Q: What does r2SCAN give for BiNbSe (#12)?
A: The Bi 6s orbital occupancy per atom is 1.8, the E_F-referenced center of mass of the occupied Bi 6s partial DOS is -11.15 eV, the Bi 6p orbital occupancy per atom is 3.1, the E_F-referenced center of mass of the occupied Bi 6p partial DOS is -2.89 eV, the Nb 4d orbital occupancy per atom is 4.3 and the E_F-referenced center of mass of the occupied Nb 4d partial DOS is -2.55 eV.

Q: What does r2SCAN give for BaCaInGa (#216)?
A: The reflectance at 450 nm is 67 %, the reflectance at 550 nm is 60 %, the reflectance at 633 nm is 63 % and the reflectance at 650 nm is 64 %.

Q: What does r2SCAN+rVV10 give for Ca₂Ga₂Se₂S₃ (#164)?
A: The elastic constant C11 is 90.1 GPa, the elastic constant C12 is 32.6 GPa, the elastic constant C13 is 17.5 GPa, the elastic constant C33 is 54.2 GPa, the elastic constant C44 is 14.5 GPa and the elastic constant C14 is -0.8 GPa.

Q: What does r2SCAN+U give for CsCdPuCl₆ (#74)?
A: The Cs 5p orbital occupancy per atom is 6.0, the centre of gravity of the occupied Cs 5p states with respect to the top of the valence band is -8.19 eV, the Cd 4d orbital occupancy per atom is 10, the centre of gravity of the occupied Cd 4d states with respect to the top of the valence band is -7.83 eV, the Pu 6d orbital occupancy per atom is 1.7 and the Pu 5f orbital occupancy per atom is 5.2.

Q: What does r2SCAN give for Nb₆MnRu₅ (#71)?
A: The shortest Nb–Mn distance is 2.67 Å and the shortest Nb–Ru distance is 2.70 Å.

Q: What does r2SCAN+rVV10 give for Ag₃BiBr₂Cl₆ (#12)?
A: The shortest Ag–Br distance is 2.64 Å, the shortest Ag–Cl distance is 2.65 Å and the shortest Bi–Cl distance is 2.72 Å.

Q: What does HSE06 give for Na3LiPb2O6 (C2/m)?
A: The calculated minimum direct band gap is 2.82 eV, the calculated band gap including spin-orbit coupling is 2.73 eV and the calculated E_g^dir (with SOC) is 2.82 eV.

Q: What does r2SCAN give for BaRh₂Zn₃ (#63)?
A: The electronic density of states at the Fermi level N(E_F) is 0.36 per eV per atom.

Task: estimate the r2SCAN+U+rVV10 result for MnH2I5 (P1).
Answer: electron effective mass 1.60 m_0

Task: estimate the r2SCAN+rVV10 result for Ca₄BiSbO (#107).
Answer: K_0 50 GPa

Q: What does r2SCAN give for CaPtSb (P-6m2)?
A: The ε_2^inter(3 eV) is 11 and the ε_2^inter(5 eV) is 7.1.

Task: estimate the r2SCAN result for CuCoS₄ (#10).
Answer: real part of the dielectric function at 633 nm 4.3 and imaginary relative permittivity (2nk) at 633 nm 4.2